TiCuAl2 (space group P4/mmm)
functional: HSE06
formation energy: -0.40 eV per atom